Computed values

Q: What does DFT-LDA give for trigonal B1 C2 Hf2 Zr1 in P3m1?
A: The density of states within about 0.4 eV of the Fermi level is 0.255 states/eV per atom.

Task: estimate the GGA-PBEsol result for rhombohedral Co3 Pt1 Si4 in R3 (remark: doubtful: the average over energy may be far from the value at the Fermi level itself, and can even change the other way).
Answer: density of states within about 0.4 eV of the Fermi level 0.353 states/eV per atom

Task: estimate the GGA-PBEsol result for a neutral Te vacancy in trigonal platinum ditelluride in P-3m1 (27 atoms per supercell) (remark: doubtful).
Answer: density of states within about 0.4 eV of the Fermi level 0.422 states/eV per atom

Task: estimate the GGA-PBEsol result for monoclinic Ir1 Ni2 Si4 Zr1 in Pm.
Answer: density of states within about 0.4 eV of the Fermi level 0.374 states/eV per atom

Q: What does GGA-PBE give for monoclinic Ni1 Pd1 Si2 in P2_1/m?
A: The density of states within about 0.4 eV of the Fermi level is 0.321 states/eV per atom.

Q: What does PW91 give for trigonal C4 Mo1 Si3 in P3m1 (remark: doubtful: the average over energy may be far from the value at the Fermi level itself, and can even change the other way)?
A: The density of states within about 0.4 eV of the Fermi level is 0.311 states/eV per atom.

Q: What does GGA-PBE give for monoclinic Ge2 Ni1 Pt1 in P2_1/c?
A: The density of states within about 0.4 eV of the Fermi level is 0.297 states/eV per atom.

Task: estimate the GGA-PBEsol result for rhombohedral C1 Ge6 Si7 in R3m.
Answer: density of states within about 0.4 eV of the Fermi level 0.083 states/eV per atom

Task: estimate the r²SCAN result for monoclinic F3 O2 Ta2 in C2/c (remark: doubtful).
Answer: density of states within about 0.4 eV of the Fermi level 0.372 states/eV per atom

Task: estimate the GGA-PBE result for geversite (platinum diantimonide).
Answer: density of states within about 0.4 eV of the Fermi level 0.203 states/eV per atom

Q: What does DFT-LDA give for As substituting for S (site 3 of 3) in TiMoS3Se in P3m1 (1 in 12)?
A: The density of states within about 0.4 eV of the Fermi level is 0.363 states/eV per atom.

Task: estimate the GGA-PBEsol result for a Cd substitutional on Al (site 1 of 5) in trigonal Al10 Nb1 W1 in P312 (doped with 10% cadmium).
Answer: density of states within about 0.4 eV of the Fermi level 0.462 states/eV per atom

Task: estimate the GGA-PBEsol result for a Fe substitutional on Os in orthorhombic osmium diboride in Pmmn (substituted fraction x = 1/8).
Answer: density of states within about 0.4 eV of the Fermi level 0.257 states/eV per atom

Task: estimate the r²SCAN result for hexagonal Au2 Ga2 In1 in P6_3/mmc.
Answer: density of states within about 0.4 eV of the Fermi level 0.310 states/eV per atom

Task: estimate the GGA-PBEsol result for a neutral Te-on-Cd antisite in trigonal Cd1 Sn2 Te3 in P-3m1 (24 atoms per supercell) (remark: doubtful).
Answer: density of states within about 0.4 eV of the Fermi level 0.331 states/eV per atom

Task: estimate the GGA-PBE result for a Pt substitutional on Fe (8-fold site) in tetragonal Co1 Fe5 Rh4 in P4/m (doped with 6.67% platinum) (remark: doubtful: the average over energy may be far from the value at the Fermi level itself, and can even change the other way).
Answer: density of states within about 0.4 eV of the Fermi level 0.941 states/eV per atom and spin polarisation near the Fermi level -47.17 %

Task: estimate the PBE+D3(BJ) result for SnP in P-3m1.
Answer: density of states within about 0.4 eV of the Fermi level 0.204 states/eV per atom

Q: What does GGA-PBE give for As substituting for Si in Zr3Cu4Si2 in P31m (1 in 6)?
A: The density of states within about 0.4 eV of the Fermi level is 0.420 states/eV per atom.

Q: What does GGA-PBEsol give for hexagonal N6 Nb2 Ta1 V3 in P-6?
A: The density of states within about 0.4 eV of the Fermi level is 0.251 states/eV per atom and the energy of mixing from TaVN2 and NbVN2 in the P-6 structure is 3.584 meV/atom.

Q: What does LAK give for a Ru substitutional on Co in cubic Co1 Cu2 in Fm-3m (doped with 25% ruthenium)?
A: The density of states within about 0.4 eV of the Fermi level is 0.449 states/eV per atom, the spin polarisation near the Fermi level is -30.16 %, the net spin moment of the cell is 7.979 μB and the largest spin moment on one atom is 1.994 μB.

Task: estimate the r²SCAN result for a neutral Ga vacancy (site 2 of 3) in orthorhombic Al1 Ga5 Ru6 in Pmmm (24 atoms per supercell).
Answer: density of states within about 0.4 eV of the Fermi level 0.935 states/eV per atom

Task: estimate the r²SCAN result for a Fe substitutional on vanadium in a sheet of C1 O2 V2 (substituted fraction x = 1/8).
Answer: density of states within about 0.4 eV of the Fermi level 0.480 states/eV per atom, spin polarisation near the Fermi level 39.51 %, net spin moment of the cell 7.88 μB and largest spin moment on one atom 3.179 μB

Q: What does r²SCAN give for a neutral As-on-B antisite in GaBPAs in P3m1 (36-atom cell)?
A: The density of states within about 0.4 eV of the Fermi level is 0.070 states/eV per atom.

Task: estimate the GGA-PBE result for a Bi substitutional on Ge (6-fold site) in orthorhombic hafnium digermanide in Cmcm (doped with 25% bismuth).
Answer: density of states within about 0.4 eV of the Fermi level 0.487 states/eV per atom